DFT results

DFT (PBEsol) predicts that the band of the Si-O stretch of O bonded to Hf and Si (mixed with the Hf-O stretch of O bonded to Hf and Si; one mode per cell) at the reacting site after the step O-HfCl3* + MeOH → O-HfCl2(OMe)* + HCl (earlier: HfCl4 binds at O-H and loses Cl as HCl) on α-cristobalite SiO₂(101) surface with 4.9 single silanol groups per nm² (1.6 nm² per periodic cell) (remark: the product may have lower forms) has a mean length of the bonds involved in the stretch of 1.621 Å.